* Hf2TeSe5 (Pm): r2SCAN+D3(BJ) E_form -1.1 eV atom⁻¹